Calculated properties

## NH₂/NH-terminated amorphous Si₃N₄ (4.3 NH₂/nm², 4.3 NH/nm²), reaction [C7H5O2]* + Ru(tmm)(CO)3 → [C7H5O2]Ru(tmm)(CO)2* + CO (Ru(tmm)(CO)3 = tricarbonyl(trimethylenemethane)ruthenium) at a full inhibitor layer of benzoic acid (bound by PhCOOH + NH2* → C7H5O2* + NH3; 4.3 per nm²), less one molecule per cell,, lateral cell area 1.16 nm², under 10 Pa of gas
transition-state theory on optB88-vdW//r2SCAN+rVV10 results
remark: not checked against measurements; its edge-sharing tetrahedra may be unusually reactive; one patch of a glass that a learned potential made; the slab has a lower form; with estimated vibrations
log10(net TOF / s⁻¹) at 150 °C, without competing reactions: -13.6
log10(net TOF / s⁻¹) at 250 °C, without competing reactions: -11.1
log10(net TOF / s⁻¹) at 350 °C, without competing reactions: -9.3

## AlN(0001) fully covered by NH₂ and NH₃ in a 3:1 ratio, one per top Al site, reaction NH2* + BuPO3H2 → O2P(OH)Bu* + NH3 (BuPO3H2 = butylphosphonic acid), lateral cell area 1.00 nm², under 10 Pa of gas
transition-state theory on ωB97M-V//r2SCAN+rVV10 results
remark: r2SCAN+rVV10 missed its lab check on sticking probabilities; a higher saddle may lie on the way; the polar slab has an unscreened field; with estimated vibrations
log10(net TOF / s⁻¹) at 150 °C, without competing reactions: -25.8
log10(net TOF / s⁻¹) at 250 °C, without competing reactions: -21.4
log10(net TOF / s⁻¹) at 350 °C, without competing reactions: -18.4
log10(net TOF / s⁻¹) at 450 °C, without competing reactions: -16.2

## hydroxylated monoclinic ZrO₂ (1̄11) surface with a bridging OH density of 4.5 nm⁻², reaction O-H* + Ru(tmm)(CO)3 → O-Ru(CO)3(tmm·H)* (Ru(tmm)(CO)3 = tricarbonyl(trimethylenemethane)ruthenium) at a full inhibitor layer of aniline (bound by aniline + OH* → C6H6N* + H2O; 2.3 per nm²), less one molecule per cell,, lateral cell area 1.33 nm², under 10 Pa of gas
transition-state theory on HSE06-D3(BJ)//r2SCAN+rVV10 results
remark: not checked against measurements; other bonds change too; the product can fall back, so it assumes a further step that takes 1 s; with estimated vibrations
log10(net TOF / s⁻¹) at 150 °C, without competing reactions: -11.6
log10(net TOF / s⁻¹) at 250 °C, without competing reactions: -11.7
log10(net TOF / s⁻¹) at 350 °C, without competing reactions: -12.0

## amorphous Al₂O₃ surface bearing 7.2 OH groups per nm², reaction Mo(CO)6 → Mo(CO)5* + CO at a full inhibitor layer of acetylacetone (enol) (bound by Hacac + OH* → C5H7O2* + H2O; 3.6 per nm²), less one molecule per cell,, lateral cell area 1.11 nm², under 10 Pa of gas
transition-state theory on optB88-vdW//r2SCAN+rVV10 results
remark: not checked against measurements; one patch of a glass that a learned potential made; the slab has a lower form; with estimated vibrations
log10(net TOF / s⁻¹) at 150 °C, without competing reactions: -12.1
log10(net TOF / s⁻¹) at 250 °C, without competing reactions: -9.6
log10(net TOF / s⁻¹) at 350 °C, without competing reactions: -7.9

## amorphous SiO2 with 4.1 OH per nm², reaction O-[C4H12NSi]* + Ru(EtCp)(NC4H4) → O-Ru(NC4H4)* + [C4H12NSi]EtCp (Ru(EtCp)(NC4H4) = (ethylcyclopentadienyl)(pyrrolyl)ruthenium) at a full inhibitor layer of bis(dimethylamino)dimethylsilane (bound by SiMe2(NMe2)2 + H* → SiC4H12N* + C2H7N; 2.1 per nm²), 1.45 nm² cell, gas at 10 Pa
transition-state theory on ωB97M-V//r2SCAN+rVV10 results
remark: not checked against measurements; a higher saddle may lie on the way; from a constrained structure, not a true saddle; one patch of a glass that a learned potential made; the slab has a lower form; with estimated vibrations
log10(net TOF / s⁻¹) at 150 °C, without competing reactions: -40.1
log10(net TOF / s⁻¹) at 250 °C, without competing reactions: -32.5
log10(net TOF / s⁻¹) at 350 °C, without competing reactions: -27.6

## amorphous HfO₂ surface bearing 6.7 OH groups per nm², reaction O-H* + RuCpEt(CO)2 → O-Ru(C5H5)(CO)2* + C2H6 (RuCpEt(CO)2 = dicarbonyl(cyclopentadienyl)(ethyl)ruthenium), lateral cell area 1.19 nm², under 10 Pa of gas
transition-state theory on optB88-vdW//r2SCAN+rVV10 results
remark: r2SCAN+rVV10 missed its lab check on sticking probabilities; one patch of a glass that a learned potential made; with estimated vibrations
log10(net TOF / s⁻¹) at 150 °C, without competing reactions: -7.9
log10(net TOF / s⁻¹) at 250 °C, without competing reactions: -6.8
log10(net TOF / s⁻¹) at 350 °C, without competing reactions: -6.0
log10(net TOF / s⁻¹) at 450 °C, without competing reactions: -5.4

## clean (111) facet of Cu, reaction Ru(tmm)(CO)3 → Ru(tmm)(CO)2* + CO* (Ru(tmm)(CO)3 = tricarbonyl(trimethylenemethane)ruthenium) at a full inhibitor layer of methanesulfonic acid (bound by MeSO3H → CH3SO3* + ½ H2; 5.4 per nm²), less one molecule per cell,, lateral cell area 1.48 nm², under 10 Pa of gas
transition-state theory on rev-vdW-DF2//r2SCAN+rVV10 results
remark: not checked against measurements; from a constrained structure, not a true saddle; the inhibitors move aside, over an unknown barrier; the product can fall back, so it assumes a further step that takes 1 s; the reference layer relaxed to a lower form; with estimated vibrations
log10(net TOF / s⁻¹) at 150 °C, without competing reactions: -22.2
log10(net TOF / s⁻¹) at 250 °C, without competing reactions: -19.0
log10(net TOF / s⁻¹) at 350 °C, without competing reactions: -18.0

## bare TiN(100), reaction SiMe2(nBu)(NMe2) → C8H20NSi* + H* (by C-H scission, with the H going to the surface's N; SiMe2(nBu)(NMe2) = butyl(dimethylamino)dimethylsilane), 1.16 nm² cell, gas at 10 Pa
transition-state theory on r2SCAN+rVV10 results
remark: this method missed its lab check on sticking probabilities; crowded by its periodic images; the product can fall back, so it assumes a further step that takes 1 s; with estimated vibrations
log10(net TOF / s⁻¹) at 150 °C, without competing reactions: -9.6
log10(net TOF / s⁻¹) at 250 °C, without competing reactions: -10.2
log10(net TOF / s⁻¹) at 350 °C, without competing reactions: -11.4
log10(net TOF / s⁻¹) at 450 °C, without competing reactions: -12.2